Crystal	Space group	Theory	Result
BiNa₂PuS₄	P2/m, no. 10	r²SCAN	electrons per atom (filled shells, Bi 6s) 2.0; band centre from the valence band top (filled shells, Bi 6s) -10.36 eV; electrons per atom (filled shells, Bi 6p) 2.1; electrons per atom (filled shells, Pu 6d) 2.0; electrons per atom (filled shells, Pu 5f) 5.3; band centre from the valence band top (filled shells, Pu 5f) -0.51 eV
RbCmW₂O₈	C2/c, no. 15	r²SCAN	electrons per atom (filled shells, W 5d) 3.1; band centre from the valence band top (filled shells, W 5d) -4.36 eV; electrons per atom (filled shells, O 2p) 4.8; band centre from the valence band top (filled shells, O 2p) -2.66 eV
As₂EuMn₂	P3̄m1, no. 164	r²SCAN	electrons per atom (filled shells, Eu 5d) 1.6; electrons per atom (filled shells, Eu 4f) 6.9; band centre from the Fermi level (filled shells, Eu 4f) -0.33 eV; electrons per atom (filled shells, Mn 3d) 5.5; band centre from the Fermi level (filled shells, Mn 3d) -3.78 eV; electrons per atom (filled shells, As 4s) 1.6
Br₄Ca₆O₁₂Te₄	C2/m, no. 12	r²SCAN	electrons per atom (filled shells, O 2p) 5.1; band centre from the valence band top (filled shells, O 2p) -2.29 eV
Ga₃Pt₂Y₂	C2/m, no. 12	r²SCAN	electrons per atom (filled shells, Ga 4p) 2.3; band centre from the Fermi level (filled shells, Ga 4p) -3.31 eV
Al₂Ge₂In	P3̄m1, no. 164	r²SCAN	electrons per atom (filled shells, In 5s) 1.4; band centre from the Fermi level (filled shells, In 5s) -4.13 eV; electrons per atom (filled shells, In 5p) 1.4; band centre from the Fermi level (filled shells, In 5p) -4.52 eV; electrons per atom (filled shells, Al 3p) 1.8; band centre from the Fermi level (filled shells, Al 3p) -4.71 eV
AlMg₅Y₆	Cmmm, no. 65	r²SCAN	electrons per atom (filled shells, Y 4d) 2.4; band centre from the Fermi level (filled shells, Y 4d) -1.16 eV; electrons per atom (filled shells, Al 3p) 2.7; band centre from the Fermi level (filled shells, Al 3p) -1.68 eV
Ni5CuAl6	Cmmm	r²SCAN	electrons per atom (filled shells, Ni 3d) 9.0; band centre from the Fermi level (filled shells, Ni 3d) -2.39 eV; electrons per atom (filled shells, Cu 3d) 9.7; band centre from the Fermi level (filled shells, Cu 3d) -4.23 eV; electrons per atom (filled shells, Al 3p) 2.4; band centre from the Fermi level (filled shells, Al 3p) -4.58 eV
V2RhIr5	Amm2	r²SCAN	electrons per atom (filled shells, V 3d) 3.8; band centre from the Fermi level (filled shells, V 3d) -2.47 eV; electrons per atom (filled shells, Rh 4d) 8.2; band centre from the Fermi level (filled shells, Rh 4d) -3.45 eV; electrons per atom (filled shells, Ir 5d) 7.8; band centre from the Fermi level (filled shells, Ir 5d) -3.82 eV
AlCu₁₄Si	Amm2, no. 38	r²SCAN	electrons per atom (filled shells, Cu 3d) 9.8; band centre from the Fermi level (filled shells, Cu 3d) -3.20 eV; electrons per atom (filled shells, Al 3p) 2.8; band centre from the Fermi level (filled shells, Al 3p) -4.67 eV; electrons per atom (filled shells, Si 3p) 3.3; band centre from the Fermi level (filled shells, Si 3p) -4.79 eV
BaNiSb2	Fmm2	r2SCAN+rVV10	electrons per atom (filled shells, Ba 5p) 6.0; band centre from the Fermi level (filled shells, Ba 5p) -13.52 eV; electrons per atom (filled shells, Ni 3d) 9.0; band centre from the Fermi level (filled shells, Ni 3d) -1.84 eV; electrons per atom (filled shells, Sb 5s) 1.7; band centre from the Fermi level (filled shells, Sb 5s) -9.29 eV
C13H32Br2N2O2	P1	r2SCAN+rVV10	electrons per atom (filled shells, N 2p) 2.6; band centre from the valence band top (filled shells, N 2p) -6.08 eV; electrons per atom (filled shells, Br 4p) 5.7; band centre from the valence band top (filled shells, Br 4p) -0.20 eV